Calculated properties

crystal	space group	functional	result
Zn5I2O12	#148	r²SCAN, quasi-harmonic to first order	r2SCAN-calculated average linear thermal expansivity at T = 300 K 9.8 ×10⁻⁶ K⁻¹; mean linear CTE (300–1000 K, r2SCAN) 11.2 ×10⁻⁶ K⁻¹; thermodynamic Gruneisen parameter γth at T = 300 K from the r2SCAN meta-GGA 1.32; (∂P/∂T)_V at 300 K (r2SCAN) 3.89 MPa/K
CaAgAs	#62	r²SCAN, quasi-harmonic to first order	r2SCAN-calculated average linear thermal expansivity at T = 300 K 18.5 ×10⁻⁶ K⁻¹; thermodynamic Gruneisen parameter γth at T = 300 K from the r2SCAN meta-GGA 1.94; (∂P/∂T)_V at 300 K (r2SCAN) 3.58 MPa/K